We ran HSE on CdPb4S5 (space group I4/mmm) (+2% uniaxial strain along [100]) and found that its volume is 25.9 Å3/atom.

When Ti6In6P2N (space group C2/m) is calculated with PET-OMat-S (machine-learned potential), the volume is 19.4 Å3/atom.

When Mg2NiAl (space group P63/mmc) (-1.5% uniaxial strain along [1-100]) is calculated with HSE, the volume is 16.6 Å3/atom.

When Mg2MnGa3 (space group R-3m) is calculated with GGA-PBEsol, the volume is 16.2 Å3/atom.